PBEsol predicts that the lanthanum zirconium niobium oxide LaZrNbO6 [P-31c] has a volume per atom of 14.2 Å3/atom. EAM (force field) predicts that FeCo6Pt7 [C2/m] has a volume per atom of 12.9 Å3/atom.